Calculated properties

Task: estimate the DFT-r2SCAN result for Rh4Sr3As4 (space group I-43m).
Answer: absorption of a small sphere in water (400 to 700 nm) 21 μm²/μm³ and absorption of a small sphere in water (700 to 1350 nm) 6.6 μm²/μm³

Q: What does DFT-r2SCAN give for AgCsH2 (space group I-42d)?
A: The mean Bader charge (Cs) is 0.76 e, the mean Bader charge (Ag) is 0.02 e and the mean Bader charge (H) is -0.39 e.

Task: estimate the DFT-r2SCAN result for MgSO3 (space group P2_1/c).
Answer: formation energy -2.00 eV/atom
When MgSO3 (phase not stated) is measured, the formation enthalpy is -241 kcal/mol (298 K).

Task: estimate the r2SCAN+U result for CrNa2KF6 (space group P2_1/c).
Answer: energy above hull 46 meV/atom and density 2.99 g/cm³